First-principles data

BiSc4SbN in Cmcm by r²SCAN => energy of formation -1.19 eV/atom
Rh4TiZr2As4 in Pm by r²SCAN => energy of formation -0.92 eV/atom
AlPtTi in P6_3/mmc by r²SCAN => energy of formation -0.98 eV/atom
AlMgFrF6 in Imma by r²SCAN => energy of formation -3.74 eV/atom
C30H25BBr3N6Tl in R3 by r2SCAN+rVV10 => energy of formation -0.01 eV/atom
CoSi4 in I4/mmm by r²SCAN => energy of formation -0.11 eV/atom
FeMnTiHf in P4mm by r²SCAN => energy of formation -0.10 eV/atom
Ti2PaK3Te6 in C2/m by r2SCAN+rVV10 => energy of formation -1.10 eV/atom
Hf2SbSe6 in C2/m by r2SCAN+rVV10 => energy of formation -1.07 eV/atom
PbBOF3 in P21/c by r2SCAN+rVV10 => energy of formation -2.76 eV/atom
Sn6Mg5Ca in C2/m by r²SCAN => energy of formation -0.18 eV/atom
Pd3BaSi in Imma by r²SCAN => energy of formation -0.71 eV/atom
AlEu2LiSi2 in Ibam by r²SCAN => energy of formation -0.54 eV/atom
AlSe2H in Pm by r2SCAN+rVV10 => energy of formation -0.61 eV/atom
Ga3NiY2 in Cm by r²SCAN => energy of formation -0.70 eV/atom
TaTeO5 in P1 by r²SCAN => energy of formation -1.98 eV/atom